DFT (r2SCAN) run on HfPt2 in Pnma finished: density = 18.69 g/cm³, energy above competing phases = 38 meV/atom, cohesive energy = 7.05 eV/atom, states at Fermi level = 0.24 per eV per atom